First-principles data

Calculations on the reaction AlCH3(g) + H* → AlH(CH3)* (insertion in a surface bond) at a surface C atom at a step's edge on H-terminated 4H-SiC(0001) with bilayer steps (A = 2.62 nm² per surface cell) with ωB97M-V//r²SCAN+rVV10 with a CCSD(T) cluster correction (remark: not checked against measurements; a barrierless path may exist) yield an energy barrier measured from the adsorbed state of 1.59 eV, an energy of the transition state above the separated reactants of 1.36 eV, a reverse activation barrier Ea(rev) of 2.63 eV and an overall reaction barrier, maximum energy rise from any state to a subsequent state of 1.59 eV.
With r²SCAN on r²SCAN+rVV10 geometries, we obtain for the reaction Si-O + NH3 → Si-NH2 + H-O of one molecule with one Si-O bond in amorphous CaMgSi2O6 (at one 1.62 Å bond picked for a low transition state, with the attacked Si bonded to 4 O, and the leaving O to 1 Si, 2 Mg and 1 Ca at angles of 77°, 96° and 147° to the bond) (remark: barely checked against measurements; a learned potential made the glass; other bonds change too; probably about 0.2 eV too low, to judge by coupled cluster on molecules; the search is unsure in glasses with a metal; the highest of 3 saddles; includes the molecule's move from another atom, where it may react more easily; the attacked bond doesn't fully break) a reaction barrier measured from the molecule's most stable state beside the bond of 1.56 eV.
With HSE06-D3(BJ)//r²SCAN+rVV10, we obtain for the etch step (*N)(*O)2Si(NH2) + HF(g) + HF(g) → (*O)2SiF(NH2) + *NH + HF(g) (HF breaking the Si-N back bond, with a second HF as the proton's relay) on amorphous Si2N2O surface with 1.7 NH2/nm², 3.4 OH/nm² and 3.4 NH/nm² (reacting Si: initial d(Si-O) = 1.63, 1.64 Å, d(Si-N) = 1.71, 1.72 Å, 1.72 Å bond broken, 1.18 nm² supercell) (remark: r2SCAN+rVV10 missed its lab check on barriers; a higher saddle may lie on the way; its edge-sharing tetrahedra may be unusually reactive; one patch of a glass that a learned potential made; one site of one small amorphous model; the saddle covers only part of the step; the surface is metastable, as it has a lower form) an activation energy Ea with respect to the adsorbed reactant state of 1.11 eV, a ΔETS vs. isolated reactants of -0.53 eV, a backward barrier from a reaction intermediate of 0.65 eV and an effective barrier (largest energy rise from an earlier to a later state along the pathway, including desorption) of 1.21 eV.
Calculations on the etch step (*Si)GeCl3 + Cl(g) → *Si• + GeCl4(g) (Cl• breaking the last Ge-Si back bond, from the Ge side; once the site has reacted with 2 Cl2) on Si0.5Ge0.5(100) 2×1 with a single Cl bonded to each dimer atom (bonded neighbors of one Ge in the initial state: Cl (2.17 Å), Cl (2.17 Å), Cl (2.17 Å), Si (2.52 Å), lateral cell area 1.22 nm²) with r²SCAN+rVV10 (remark: this method missed its lab check on barriers; includes the strain of a crowded layer; one random arrangement of the alloy; semilocal DFT tends to lower or remove radicals' barriers) yield an energy barrier from the adsorbed state of 0.39 eV and an overall activation energy with desorption included, taken as the largest climb from any state to a later one of 0.39 eV.
With rev-vdW-DF2//r²SCAN+rVV10, we obtain for the etch step (*Ge)SiBr3 → *GeBr + SiBr2(g) (SiBr2 leaving) on (111)-oriented germanium in which every top surface atom carries one H atom (simulation cell of 1.25 nm²) (remark: r2SCAN+rVV10 missed its lab check on barriers; the saddle may be that of another motion) an energy barrier of 1.45 eV, an E(TS) − E(adsorbed products) of 0.21 eV and an effective barrier (largest energy rise from an earlier to a later state along the pathway, including desorption) of 1.77 eV.
Calculations on the etch step (*O)SiF3 + FNO(g) → *ONO + SiF4(g) (FNO breaking the last Si-O back bond; once the site has reacted with 2 HF) on amorphous SiO2 with 4.1 F per nm² (at the Si that starts bonded to F at 1.56, F at 1.57, F at 1.57 and O at 1.60 Å, whose 1.60 Å bond breaks, 1.45 nm² cell) with r²SCAN+rVV10 (remark: this method missed its lab check on barriers; a lower path may exist; one patch of a glass that a learned potential made; one site of one small amorphous model; the surface is metastable, as it has a lower form) yield an activation energy Ea with respect to the adsorbed reactant state of 0.47 eV, a ΔETS vs. isolated reactants of 0.08 eV and an E(TS) − E(adsorbed products) of 0.09 eV.
With r²SCAN+rVV10, we obtain for the etch step (*N)SiF3 + HF(g) → *NH + SiF4(g) (HF breaking the last Si-N back bond; once the site has reacted with 2 HF) on amorphous Si3N4 with 4.3 NH2 and 4.3 NH per nm² (at the Si that starts bonded to F at 1.58, F at 1.58, F at 1.58 and N at 1.67 Å, whose 1.67 Å bond breaks, 1.16 nm² cell) (remark: this method missed its lab check on barriers; a higher saddle may lie on the way; its edge-sharing tetrahedra may be unusually reactive; one patch of a glass that a learned potential made; one site of one small amorphous model; the surface is metastable, as it has a lower form) an activation energy Ea with respect to the adsorbed reactant state of 1.33 eV, a ΔETS vs. isolated reactants of 0.48 eV and an E(TS) − E(adsorbed products) of 1.00 eV.
With r²SCAN on r²SCAN+rVV10 geometries, we obtain for the reaction Si-O + NH3 → Si-NH2 + H-O of one molecule with one Si-O bond in ZrSiO4 glass (attack on Si with 4 O ligands, at one bond of length 1.67 Å selected for a low TS, leaving O attached to 1 Si and 2 Zr at 98° and 105° relative to the bond) (remark: barely checked against measurements; a learned potential made the glass; other bonds change too; probably about 0.2 eV too low, to judge by coupled cluster on molecules; the search is unsure in glasses with a metal; includes the molecule's move from another atom, where it may react more easily; a higher saddle may lie on the way) a reaction barrier measured from the molecule's most stable state beside the bond of 1.15 eV.
With RPBE//r²SCAN+rVV10, we obtain for the reaction MoO2Cl2 → MoO2Cl* + Cl* (dissociative adsorption) on clean anatase TiO2(101) surface (A = 1.16 nm² per surface cell) (remark: r2SCAN+rVV10 missed its lab check on barriers; a lower path may exist) an energy barrier measured from the adsorbed state of 0.23 eV.
With HSE06-D3(BJ)//r²SCAN+rVV10, we obtain for the reaction O-H* + Ta(NMe2)5 → O-Ta(NMe2)4* + HNMe2 (first ligand exchange) on amorphous InGaZnO4 with 6.9 OH/nm² (A = 1.16 nm² per surface cell) (remark: r2SCAN+rVV10 missed its lab check on barriers; a barrierless path may exist; crowded by its periodic images; one patch of a glass that a learned potential made; the saddle may be that of another motion) a transition-state energy relative to an intermediate of 0.27 eV and an energy of the transition state above the separated reactants of -1.53 eV.
With r²SCAN+rVV10, we obtain for the ligand transfer F* + SnCl4 → Cl* + SnFCl3, which hands Cl to a top Hf atom (originally bonded to 6 F) on HfF4(100) (1.52 nm² cell) (remark: this method missed its lab check on barriers; a higher saddle may lie on the way) an energy barrier from the adsorbed state of 0.46 eV, a ΔETS (relative to the separated reactants) of -0.34 eV, a reverse reaction barrier with the products still adsorbed of 0.09 eV and an overall activation energy with desorption included, taken as the largest climb from any state to a later one of 1.36 eV.
With r²SCAN+rVV10, we obtain for the reaction AlCl3 → AlCl2* + Cl* (dissociative adsorption) on bare wurtzite ZnO(10-10) (in-plane supercell area of 1.34 nm²) (remark: this method missed its lab check on barriers) a reaction barrier with respect to the adsorbed initial state of 0.26 eV, a ΔETS (vs. separated reactants) of -3.53 eV and a reverse activation barrier Ea,r of 0.22 eV.